monoclinic La₄ScSbSe₂ in P2/m
functional: SevenNet-l3i5 (machine-learned potential)
remark: doubtful: it relaxed to a cell whose proportions differ from the given one's by over 8%
isotropic shear modulus μ (Hill approximation): 16.60 GPa
Hill-averaged Young's modulus: 43.86 GPa
Poisson's ratio (Voigt–Reuss–Hill average): 0.321
longitudinal acoustic velocity (polycrystalline average): 3.338 km s⁻¹
aggregate shear-wave velocity VS: 1.713 km s⁻¹
Debye temperature from elastic wave velocities: 179.3 K

trigonal Ge₆SSe₄Te in P3m1
functional: PET-OMat-S (machine-learned potential)
isotropic shear modulus μ (Hill approximation): 19.32 GPa
Hill-averaged Young's modulus: 48.62 GPa
elastic stiffness coefficient c11: 78.17 GPa
elastic stiffness coefficient c12: 23.87 GPa
elastic stiffness coefficient c13: 24.70 GPa
elastic stiffness coefficient c33: 31.28 GPa

orthorhombic RuCo₆Ni₂ in Immm
functional: MACE-MPA-0 (machine-learned potential)
isotropic shear modulus μ (Hill approximation): 116.2 GPa
Hill-averaged Young's modulus: 294.8 GPa
Poisson's ratio (Voigt–Reuss–Hill average): 0.269
longitudinal acoustic velocity (polycrystalline average): 6.302 km s⁻¹
aggregate shear-wave velocity VS: 3.544 km s⁻¹
Debye temperature from elastic wave velocities: 521.5 K

hexagonal Hf₄TlGaN₂ in P6̄m2
functional: PET-OMat-S (machine-learned potential)
isotropic shear modulus μ (Hill approximation): 78.25 GPa
Hill-averaged Young's modulus: 198.8 GPa
elastic stiffness coefficient c11: 246.4 GPa
elastic stiffness coefficient c12: 78.83 GPa
elastic stiffness coefficient c13: 108.8 GPa
elastic stiffness coefficient c33: 214.2 GPa

ScPd6Te in P4/mmm
functional: PET-OMat-S (machine-learned potential)
isotropic shear modulus μ (Hill approximation): 41.88 GPa
Hill-averaged Young's modulus: 113.8 GPa
elastic stiffness coefficient c11: 177.8 GPa
elastic stiffness coefficient c12: 114.3 GPa
elastic stiffness coefficient c13: 112.5 GPa
elastic stiffness coefficient c33: 172.0 GPa

monoclinic Zr₃CoBi in P2₁/m
functional: PET-OMat-S (machine-learned potential)
isotropic shear modulus μ (Hill approximation): 38.69 GPa
Hill-averaged Young's modulus: 100.8 GPa
Poisson's ratio (Voigt–Reuss–Hill average): 0.303
longitudinal acoustic velocity (polycrystalline average): 4.053 km s⁻¹
aggregate shear-wave velocity VS: 2.156 km s⁻¹
Debye temperature from elastic wave velocities: 257.5 K

TaAu6Ni in P4/mmm
functional: PET-OMat-S (machine-learned potential)
isotropic shear modulus μ (Hill approximation): 13.30 GPa
Hill-averaged Young's modulus: 38.75 GPa
elastic stiffness coefficient c11: 155.5 GPa
elastic stiffness coefficient c12: 140.4 GPa
elastic stiffness coefficient c13: 147.3 GPa
elastic stiffness coefficient c33: 155.9 GPa

trigonal CsYCdCl₆ in P312
functional: DFT (PBEsol)
isotropic shear modulus μ (Hill approximation): 5.27 GPa
Hill-averaged Young's modulus: 14.16 GPa
elastic stiffness coefficient c11: 28.32 GPa
elastic stiffness coefficient c12: 15.23 GPa
elastic stiffness coefficient c13: 11.15 GPa

tetragonal calcium hydride in P4/nmm
functional: DFT-LDA
isotropic shear modulus μ (Hill approximation): 37.35 GPa
Hill-averaged Young's modulus: 89.79 GPa
Poisson's ratio (Voigt–Reuss–Hill average): 0.202
longitudinal acoustic velocity (polycrystalline average): 6.940 km s⁻¹
aggregate shear-wave velocity VS: 4.241 km s⁻¹
Debye temperature from elastic wave velocities: 622.8 K

tetragonal CdIn₂GeP₄ in I4̄2m
functional: MACE-MPA-0 (machine-learned potential)
isotropic shear modulus μ (Hill approximation): 25.60 GPa
Hill-averaged Young's modulus: 68.07 GPa
elastic stiffness coefficient c11: 89.23 GPa
elastic stiffness coefficient c12: 57.16 GPa
elastic stiffness coefficient c13: 54.82 GPa
elastic stiffness coefficient c33: 87.38 GPa

trigonal AgLi₂LaBi₂ in P3̄m1
functional: DFT (PBEsol)
isotropic shear modulus μ (Hill approximation): 14.83 GPa
Hill-averaged Young's modulus: 40.39 GPa
elastic stiffness coefficient c11: 92.46 GPa
elastic stiffness coefficient c12: 24.85 GPa
elastic stiffness coefficient c13: 30.43 GPa
elastic stiffness coefficient c33: 81.02 GPa

hexagonal cadmium selenide in P6₃/mmc
functional: PET-OMat-S (machine-learned potential)
isotropic shear modulus μ (Hill approximation): 8.68 GPa
Hill-averaged Young's modulus: 24.86 GPa
elastic stiffness coefficient c11: 80.62 GPa
elastic stiffness coefficient c12: 53.70 GPa
elastic stiffness coefficient c13: 43.10 GPa
elastic stiffness coefficient c33: 103.1 GPa
experimental value: CdSe (P63mc): shear modulus 15.3 GPa, Young's modulus 42 GPa